Simulation summary

TiN(001)/amorphous HfO₂/TiN(001) with an excess of 5.2 O atoms nm⁻², Hf atom (bonded to 6 O at 1.98 to 2.21 Å; 2.1 Å from the defect's centre; 5.4 Å into the amorphous HfO2 from the electrode's outer plane) at an O vacancy (4.2 Å into the amorphous HfO2 from the electrode's outer plane) in a stack | LAK ΔSCF on r2SCAN geometries (remark: atoms' shifts narrowly missed their lab check; one small model of the interface; the stack has a lower, rebuilt form; includes a wider rearrangement of the stack; the frozen core made Hf's shifts 21% too large in test molecules) | Hf 4f binding energy shift with respect to the same atom without the defect: 0.29 eV
clean (001)-oriented C54 TiSi₂ surface, W atom (bonded to 6 F, and to 2 Si and Ti of the surface) of intact adsorbed WF6, at a coverage of 0.64/nm² | PBEsol ΔSCF on r2SCAN+rVV10 geometries (remark: not checked against measurements; the thin slab distorts; the surface is metastable, as it has a lower form; at best metastable, as a reacted form is lower; less sure for a transition metal in a compound) | EB(W 4f7/2) + Φ(adsorbate-free surface) − EB(W 4f7/2 of W bonded to 6 F in gas-phase WF₆): -8.15 eV
α-cristobalite SiO2(101) with 4.9 single silanols per nm², reaction O-Hf(C5H5)(NMe2)2* + NH2 → O-Hf(C5H5)(NMe2)(NMeCH2)* + NH3 (hydrogen abstraction by a radical; following O-H* + HfCp(NMe2)3 → O-Hf(C5H5)(NMe2)2* + HNMe2; the grafted Hf is bonded to one O of the surface), 1.63 nm² cell | r2SCAN+rVV10 | ZPE contribution to the surface reaction barrier Ea, referenced to the adsorbed reactant: -0.06 eV | ΔZPE of the transition state relative to the separated reactants: -0.01 eV | zero-point energy correction to the adsorption energy before reaction: 0.06 eV | zero-point energy correction to the reaction energy from the separated reactants to the separated products: 0.04 eV
the reaction Rh(C2H4)2(Cp)* → Rh(cyclo[CCHCHCHCH])(C2H4)2* + H* on Rh(111) precovered with 5.1 H per nm², 1.57 nm² cell | rev-vdW-DF2 (remark: this method missed its lab check on clean surfaces' barriers; any barrier to entering the layer is left out) | ETS − E(gas-phase reactant): -0.77 eV